First-principles data

Compound & Symmetry & System & Functional & Remark & Result & measured \\
\hline
Te$_2$O$_5$ (ditellurium pentoxide) & P2$_1$ & temperature: 300 & Boltzmann equation in the hybrid HSE06 & - & mean lattice thermal conductivity at 300 K by the Boltzmann equation in HSE06 6.08 W/(m K); lattice thermal conductivity in its worst direction at 300 K by the Boltzmann equation in HSE06 2.71 W/(m K); ratio of the best direction's lattice thermal conductivity to the worst's at 300 K by the Boltzmann equation in HSE06 3.19; mean width of the phonons, as a share of their frequency, at 300 K by the Boltzmann equation in HSE06 1.50 %; share of the lattice thermal conductivity that is tunnelling between modes at 300 K by the Boltzmann equation in HSE06 3.38 % & - \\
ZrO$_2$ (zirconium dioxide) & C2/m & - & G0W0 with spin-orbit coupling & - & computed band gap 6.74 eV & ZrO2 (phase not stated): band gap 5.8 eV \\
LiV$_2$N$_3$ & C2/m & - & DFT (r2SCAN) & the magnetic order is undecided & net moment 0.07 μB/atom & - \\
Ga$_4$SnSb$_2$Se & I$\bar{4}$2m & - & HSE06+D3 & - & computed least direct gap 0.85 eV; density 5.59 g/cm³; energy above competing phases 52 meV/atom & - \\
HgSO$_4$ (mercuric sulfate) & Pmn2$_1$ & - & r2SCANh & without LO-TO splitting & top optical phonon 1152 cm-1 & - \\
Ni2Mn3O8 & Pmn21 & - & r2SCAN+U & - & largest atomic moment 2.61 μB; magnetisation 0.45 T; lead of parallel spins over the best other order -45 meV per magnetic atom & - \\
ScGa(BO$_3$)$_2$ & R$\bar{3}$ & temperature: 300 & Boltzmann equation in PET-MAD, on a structure that the potential relaxed and DFT didn't & - & share of the lattice thermal conductivity that is tunnelling between modes at 300 K by the Boltzmann equation in a learned potential 3.00 %; share of the heat-carrying phonons' scattering that is by four-phonon collisions at 300 K by the Boltzmann equation in a learned potential 3.0 %; free path beyond which half of the heat is carried at 300 K by the Boltzmann equation in a learned potential 35.0 nm; lattice thermal conductivity along a at 300 K by the Boltzmann equation in a learned potential 13.63 W/(m K); lattice thermal conductivity along b at 300 K by the Boltzmann equation in a learned potential 13.63 W/(m K); lattice thermal conductivity along c at 300 K by the Boltzmann equation in a learned potential 12.50 W/(m K) & - \\
MgVB$_4$ & P6/mmm & (0001)-oriented surface & DFT-PBEsol & - & surface energy 1.71 J/m2 & - \\
Re$_7$B$_3$ & P6$_3$mc & - & DFT (r2SCAN) & - & shear modulus 155 GPa; Young's modulus 410 GPa & - \\
CrCo$_2$ & Cmcm & - & DFT (r2SCAN) & - & energy of formation 0.24 eV/atom & - \\
La$_2$Pd$_2$O$_7$ & Fd$\bar{3}$m & - & DFT (r2SCAN) & - & density 6.90 g/cm³; energy above competing phases -33 meV/atom; cohesive energy 5.29 eV/atom & - \\
ScTe$_2$ & Immm & - & Boltzmann equation in r2SCAN+U+rVV10 & without scattering by electrons; metallic, and in good metals electrons carry most of the heat; the lattice part leaves out scattering by electrons, so may be too high & electronic thermal conductivity by Wiedemann Franz at 300 K (r2SCAN) 18.00 W/(m K); lattice thermal conductivity in its worst direction at 300 K by the Boltzmann equation in r2SCAN+U 2.51 W/(m K); ratio of the best direction's lattice thermal conductivity to the worst's at 300 K by the Boltzmann equation in r2SCAN+U 1.27; mean lattice thermal conductivity in r2SCAN+U with dispersion forces at 300 K 2.7 W/(m K) & - \\
Na$_4$Cu$_3$FeO$_8$ & R$\bar{3}$m & - & r2SCAN+U, with HSE06's ε∞ & - & static permittivity 12.7 & - \\
Ti$_3$PtN & Cmcm & (001)-oriented surface & DFT (r2SCAN) & - & surface energy 2.35 J/m2 & - \\
Ba$_4$Ir$_3$O$_{10}$ & Cmce & - & DFT (r2SCAN) & the magnetic order is undecided & largest atomic moment 0.21 μB; magnetisation 0.05 T; size of the spin polarisation at Fermi level 97 %; lead of parallel spins over the best other order 0.0 meV per magnetic atom & - \\
SrGaTaO$_5$ & C2/c & - & DFT (r2SCAN) & - & lattice thermal conductivity in its best direction at 300 K by the Boltzmann equation in r2SCAN 5.55 W/(m K) & - \\
Y$_3$VO$_6$ & R$\bar{3}$ & - & Boltzmann equation in the hybrid HSE06 & without scattering by spins & ratio of the lattice thermal conductivity in HSE06 at 300 K in the best direction to that in the worst 1.1; lattice thermal conductivity in HSE06 at 300 K in the worst direction 8.06 W/(m K); mean lattice thermal conductivity at 300 K by the Boltzmann equation in HSE06 8.61 W/(m K) & - \\
ScInF6 & R-3 & - & r2SCAN+rVV10 & - & density-of-states mass of the electrons 0.69 mₑ; density-of-states mass of the holes 22.41 mₑ; electrons' least distance to the next band, among the states near their edge 1.04 eV; electron mass in the lightest direction 0.67 mₑ; electron mass in the heaviest direction 0.72 mₑ; distance from the electrons' edge to the other spin's 0.00 eV & - \\
Pb$_3$(AsO$_4$)$_2$ (lead(II) arsenate) & C2/c & - & hybrid DFT (HSE06) & - & computed least direct gap 4.29 eV; density 6.63 g/cm³; energy above competing phases -63 meV/atom & Pb3(AsO4)2 (phase not stated): density 7.8 g/cm³ \\
Nb$_5$Rh & Cmmm & wavelength: 633, thickness: 10 & DFT-PBEsol & - & mean absorption of a small sphere in water from 400 to 700 nm 11.3 μm² per μm³; mean absorption of a small sphere in water from 700 to 1350 nm 2.4 μm² per μm³; mean ε2 of the transitions between bands from 800 to 2500 nm 73.4 & - \\
Bi$_4$As$_2$Se$_3$ & P$\bar{3}$m1 & - & DFT (r2SCAN) & - & bulk modulus 30 GPa & - \\
Ti$_6$ON$_2$ & Pnnm & - & DFT (r2SCAN) & - & energy of formation -1.62 eV/atom & - \\
ScMn$_6$Ge$_6$ & P6/mmm & - & DFT (r2SCAN) & - & width of the hyperbolic range of photon energy 0.00 eV; chroma C* 6; lightness L* 76; redness a* 6; yellowness b* 3; least plasma energy over polarisations 1.41 eV & - \\
Mn$_3$AlC & Pm$\bar{3}$m & - & DFT (r2SCAN) & - & bulk modulus 116 GPa & - \\
CrTi$_2$O$_5$ & P$\bar{1}$ & - & r2SCAN+U, with HSE06's ε∞ & - & static permittivity 16.6 & - \\
Zr$_2$Ni$_2$P$_3$ & C2/m & - & DFT (r2SCAN) & - & volume 15.1 Å³/atom & - \\
CuMgGaTe3 & Cm & - & DD-r2SCANH with spin-orbit coupling & - & excess of the least direct gap over the band gap by DD-r2SCANH 0.09 eV & - \\
Ca$_2$Pd$_3$ & R$\bar{3}$m & (01$\bar{1}$5)-oriented surface & r2SCAN+rVV10 & - & work function 2.75 eV & - \\
BaRuO$_4$ & I4$_1$/a & - & DFT (r2SCAN) & - & computed least direct gap 1.07 eV & - \\
Ho$_6$TaO$_{12}$ & R$\bar{3}$ & - & Meep, on r2SCAN with the gap of HSE06 & - & wire-grid extinction ratio at 193 nm 10.2 dB; wire-grid transmittance at 193 nm 47 % & - \\
SiAs$_2$Te$_4$ & R$\bar{3}$m & - & vdW-DF3-opt2 & - & volume 26.8 Å³/atom & - \\
CaCd$_2$O$_3$ & Immm & temperature: 900, carriers: holes, doping: 19 & DFT (r2SCAN) & - & mobility of holes at 900 K by AMSET along the second-best axis 1 cm²/(V s); share of polar phonons in the pure crystal's scattering of holes at 900 K 98 %; rate at which polar phonons scatter holes in the pure crystal at 900 K 806.1 per ps; mobility with 10¹⁹ holes per cm³ at 900 K by AMSET 1 cm²/(V s); conductivity with 10¹⁹ holes per cm³ at 900 K by AMSET 2 S/cm; peak power factor with holes at 900 K by AMSET along the best axis 22.0 μW/(cm K²) & - \\